Simulation summary

Q: What does r2SCAN give for Zr₄IrAu (P4/mmm, no. 123)?
A: The absorption cross section per unit volume of a small sphere in water from 400 to 700 nm is 14 μm²/μm³ and the absorption cross section per unit volume of a small sphere in water from 700 to 1350 nm is 4.4 μm²/μm³.

Q: What does r2SCAN give for YFe₄Al (F-43m, no. 216)?
A: The absorption cross section per unit volume of a small sphere in water from 400 to 700 nm is 17 μm²/μm³ and the absorption cross section per unit volume of a small sphere in water from 700 to 1350 nm is 5.8 μm²/μm³.

Q: What does r2SCAN give for Cr₂IrC (P6₃/mmc, no. 194)?
A: The absorption cross section per unit volume of a small sphere in water from 400 to 700 nm is 9.4 μm²/μm³ and the absorption cross section per unit volume of a small sphere in water from 700 to 1350 nm is 3.1 μm²/μm³.

Task: estimate the r2SCAN result for PdRhO2 (R-3m).
Answer: absorption cross section per unit volume of a small sphere in water from 400 to 700 nm 16 μm²/μm³ and absorption cross section per unit volume of a small sphere in water from 700 to 1350 nm 7.5 μm²/μm³